Formula & Symmetry & Method & Result & experiment \\
\hline
zinc-blende GaSb & F-43m & DFT (PBEsol) & crystal density 5.569 g/cc; mean NN distance 2.647 Å; unit-cell parameter a 6.112 Å; mean Sb-site bond distance (CN = 4) 2.647 Å & density = 5.6137 g/cm³ (single crystal, 298 K), a = 6.096 Å (zincblende, 298 K) \\
TiMn$_{3}$O$_{6}$ & R3 & MACE-MPA-0 (machine-learned potential) & G$_{Hill}$ 53.32 GPa; VRH Young's modulus 144.2 GPa; single-crystal elastic constant C11 263.3 GPa; single-crystal elastic constant C12 137.6 GPa; single-crystal elastic constant C13 105.5 GPa; single-crystal elastic constant C33 242.6 GPa & - \\